orthorhombic RhNiZr$_2$ in Amm2 by r²SCAN -> shear modulus G 36.0 GPa, Young's modulus (Y) 100 GPa, transverse contraction ratio 0.39, ρ 8.21 g/cm^3, bulk modulus of elasticity 157 GPa, elastic anisotropy index Aᵁ 1.1
monoclinic C$_4$H$_6$CuN$_6$S$_2$ in P2$_1$/c by r2SCAN+rVV10 -> energy above the convex hull 229 meV atom⁻¹, cohesive energy E$_c$ 4.40 eV atom⁻¹, ρ 2.15 g/cm^3
rhombohedral CoCaF$_6$ in R$\bar{3}$ by r2SCAN+U -> avg. Bader vol. (Ca) 12.1 Å³, avg. Bader vol. (Co) 6.1 Å³, avg. Bader vol. (F) 14.4 Å³
hexagonal Sn in P6$_3$/mmc by r²SCAN -> lightness (L*) 95, color coordinate a* 0.00, CIE 1976 b* coordinate -1, C* value in CIELAB color space 1